Calculated properties

A surface Ru atom (bonded to 9 Ru, and to O and C of the adsorbate; level with the adsorbate-free surface's top heavy atom; one of 2 alike) beside the adsorbed product of the step W(CO)6 → W(CO)5* + CO* on clean (0001) surface of ruthenium (surface coverage 0.99 nm⁻²) was studied in PBEsol ΔSCF on r²SCAN+rVV10 geometries (remark: its lab check passed, but had no case like this; the product may have lower forms), where its Ru 3d5/2 core-level binding energy (CLBE, Fermi-level reference, aligned to one measured peak) equals 279.88 eV and its Ru 3d5/2 core-level shift with respect to the substrate line equals -0.11 eV.

The O(P)–v(Ga) pair in gallium(III) phosphide (GaP) (charge -1, spin 1/2, about C1 symmetry, nucleus: P with 3 Ga at 2.32 to 2.36 Å, 3.44 Å from the atom with the most spin) was studied in DD-PBE0 on HSE06 geometries, where its Voronoi spin population of the atom equals 0.261 electrons.

Within PW6B95-D3(BJ)//ωB97X-D3(BJ), the reactant complex of the gas-phase protolysis Al(CH3O)(CH3)2 + CH3OH → Al(CH3O)2(CH3) + CH4 (singlet) (remark: not checked against measurements) is found to have a H − H(separated reactants) at 298 K of -79.9 kJ/mol.

Within DD-r²SCAN, S on O's site next to interstitial H in α-quartz SiO2 (space group P3221) (net spin 1 μB at charge 0 and 0 μB at charge -1, in a metastable form at charge 0) (remark: one charge is never the lowest (negative U); such values missed their lab check) is found to have a Franck–Condon energy EFC in final charge state 0, from the ground-state geometry of initial charge state -1 of 1.49 eV and a Franck–Condon energy EFC in final charge state -1, from the ground-state geometry of initial charge state 0 of 1.30 eV.

an extra V atom in amorphous ZrB2 (relaxed from the largest voids, mean over sites) was studied in PBEsol on r²SCAN geometries (remark: the same calculation in r2SCAN missed its lab check; a learned potential made the glass; other atoms move most in some hops; single hops understate the barrier to diffusion), where its lowest single-hop migration barrier equals 2.16 eV and its solution energy at the transition state of the lowest-barrier hop (bulk V reference) equals 2.25 eV.

An I atom (bonded to Ti of the surface) of reacted SiH2I2 (split into H2ISi (on O and Ti) and I (on Ti)) on bare anatase TiO2(101) (coverage 0.86 per nm²) was studied in r²SCAN on r²SCAN+rVV10 geometries (remark: other products may be lower), where its ground-state q_Bader(I) equals -0.47 e, its Bader charge of I with the core hole (hole charge included) equals 0.13 e and its adsorbate's uptake of Bader electrons in response to core ionisation (overstates the charge transfer) equals 0.36.

adsorbed Si(CH3)2(CHCH2) on θ-CuAl2(101) with mixed Al/Cu termination was studied in rev-vdW-DF2 (remark: this method missed its lab check), where its energy of formation from CH4(g), SiH4(g) and H2(g) equals 2.18 eV.

Within LAK on r²SCAN geometries, an O atom (of a hydroxyl; neighbours Ga at 2.02 Å (which has 5 O), In at 2.17 Å (6 O), Zn at 2.23 Å (4 O); H at 0.969 Å; 0.97 Å from the defect) at interstitial H (charge -1; as a hydroxyl; nearest metals Ga at 2.5 Å, Zn at 2.7 Å, In at 2.7 Å, Ga at 3.0 Å and In at 3.0 Å) in amorphous In-Ga-Zn oxide (In:Ga:Zn = 1:4:1) (remark: such values missed their lab check; a learned potential made the glass; it may ionize in a larger cell; metals trap two of the electrons, and in HSE06 such forms are almost never as stable as charge +1; includes a lasting rearrangement of the glass) is found to have a C_Q (e²qQ/h) of ¹⁷O of -6.60 MHz and an EFG tensor asymmetry of 0.23.

Within r2SCAN, the Be(Ga)–F(N) pair in gallium(III) nitride (GaN) (charge +1, Cs symmetry, local vibrational mode: the 4th highest of 5, in a phonon gap) is found to have a kinetic energy distribution (KED) fraction for the Be atom in the defect of 0.60, a proportion of the vibrational mode's kinetic energy carried by an N neighbour 1.70 Å away from the Be of the defect (greater share of 2 such neighbours) of 0.12, a mode kinetic energy fraction on N at 1.70 Å from the defect Be atom (lower value of 2 such neighbors) of 0.06, a squared amplitude of the normalised mass-weighted eigenvector on one N atom at a distance of 1.71 Å from the defect Be of 0.05 and an angle of the mode eigenvector to the crystallographic c axis at the defect's beryllium atom of 76 degrees.

H(i) in cobalt (Co) (space group Fm-3m) (108 atoms in the defect-free supercell) was studied in r2SCAN, where its H Bader charge equals -0.33 e, its d_min(H-Co) equals 1.80 Å, its number of nearest neighbors of the H atom equals 6, its relaxation volume ΔV_rel equals 2.3 Å³ and its isotropic part of the elastic dipole tensor equals 3.0 eV.

Within ωB97M-V/SMD//B3LYP-D4, Si-C bond rupture in the SiF3-C2H5 model cluster by acid hydrolysis with H3O⁺(aq), representing a pristine or plasma-processed low-k film (microsolvated by 3 extra waters, 1 mol/L etchant, associative route) (remark: this method missed its lab check; probably too high, as the hydronium must stay beside the bond) is found to have a G(reactant complex) − G(separated reactants) at 25 °C of 35.5 kJ/mol, a Gibbs free energy of the intermediate (adduct) relative to the separated reactants at 25 °C of 66.7 kJ/mol, a Gibbs energy of the second transition state relative to the separated reactants (Si-O forms, Si-C breaks and 3 H transfers, 25 °C) of 182.2 kJ/mol and a ΔG(separated reactants → product complex) at 25 °C of -31.1 kJ/mol.

SiIN(C(CH3)(NCH(CH3)2))(CH(CH3)2) adsorbed on Co/Si-terminated CoSi2(110) was studied in optB88-vdW//rev-vdW-DF2 (remark: the same calculation in rev-vdW-DF2 missed its lab check), where its formation energy with respect to gaseous CH4, NH3, SiH4, HI and H2 equals 3.80 eV.

The reaction HBr(g) → Br(surface) + 1/2 H2(g) on Br adsorbed on clean GaAs(110), coverage 3.0 nm⁻² (1.35 nm² slab cell) was studied in r²SCAN+rVV10 (remark: this method missed its lab check on metals; a rebuilt layer, which a real surface needn't reach), where its mean differential reaction energy over the range from zero to this coverage equals -1.22 eV.

F(Se) in Zn3MgSe4 (space group P-43m) (ordered alloy) was studied in r2SCAN, where its dNN(F–Mg) at q = +1 equals 1.88 Å and its off-centre displacement of the F atom at charge +1 equals 0.73 Å.

Cr migration by the interstitial mechanism in Mo3Si (space group Pm-3n) was studied in r2SCAN (remark: not checked against measurements), where its Em (3D) equals 0.82 eV and its solution energy at the highest saddle point, relative to bulk Cr equals 7.03 eV.

Within r2SCAN, a Ga atom (bonded to 4 O and 1 H; to 5 O without the defect; 2.02 Å from the defect) at an O vacancy holding one H (charge -1; as H on metal; the missing O was bonded to 1 In and 2 Ga; nearest metals Ga at 1.9 Å, Ga at 2.0 Å, In at 2.3 Å, In at 3.0 Å and Zn at 3.5 Å) in a-InGaZnO (In:Ga:Zn = 2:1:1) (remark: not checked against measurements; a learned potential made the glass; it may ionize in a larger cell; metals trap two of the electrons, and in HSE06 such forms are almost never as stable as charge +1; without the cell's charged background, about 0.2 eV higher per unit of positive charge; with the core hole its sign may differ) is found to have a Ga 1s BE shift (initial state only) vs. mean Ga BE of the defect-free film of 0.13 eV and a Ga 1s binding energy shift in the initial-state approximation, relative to the same atom without the defect of 0.42 eV.